Simulation summary

Formula; Space group; Theory; Result
Hf2AuSb3; P-4m2, no. 115; r2SCAN; "G-modulus 43 GPa; Young modulus 115 GPa"
SmMoO4F; P21/c, no. 14; Boltzmann equation in r2SCAN; "relative coherence contribution to the lattice thermal conductivity at 300 K (BTE, r2SCAN) 17.02 %; κ_L,max/κ_L,min (r2SCAN, 300 K) 1.4; minimum over directions of the r2SCAN lattice thermal conductivity (LTC) at 300 K 1.76 W/m·K; mean relative phonon linewidth at 300 K (r2SCAN) 3.4 %; lattice thermal conductivity (κ_xx + κ_yy + κ_zz)/3 at 300 K (r2SCAN, BTE) 2.09 W/m·K"
NiIr3O6; P2/m; r2SCAN; "calculated density 11.07 g/cm³; ΔE vs. competing phases 147 meV/atom; cohesive energy 5.10 eV per atom; DOS(E_F) 0.29 per eV per atom"
potassium tellurate(IV); P-3, no. 147; r2SCAN, without spin-orbit coupling, averaged at 300 K, over all directions; average hole effective mass 3.24 mₑ